First-principles data

r²SCAN gives an In atom (bonded to 6 O; 3.04 Å from the defect) at interstitial H (charge +1; as a hydroxyl; nearest metals Zn at 2.3 Å, Ga at 2.4 Å, Zn at 2.8 Å, In at 3.0 Å and Ga at 3.1 Å) in am-InGaZnO$_{4}$ (remark: such values missed their lab check, which had only other elements; a learned potential made the glass; the structure isn't a minimum in HSE06; includes a lasting rearrangement of the glass) a quadrupole coupling C_Q of ¹¹⁵In of 99 MHz and a field-gradient asymmetry η of 0.20.